With DFT-r2SCAN, we obtain for Ni₃Cu (Cmmm) a nearest neighbours (Ni–Ni) of 2.40 Å and a nearest neighbours (Cu–Cu) of 2.42 Å.
With DFT-r2SCAN, we obtain for BaHg₂ (P6/mmm) (remark: metallic, and in good metals electrons carry most of the heat) a bulk over shear modulus of 4.39, a longitudinal sound speed of 1.94 km/s, a transverse sound speed of 0.81 km/s, a mean sound speed of 0.92 km/s, a Debye temperature of 86 K and a minimum lattice thermal conductivity of 0.20 W/(m K).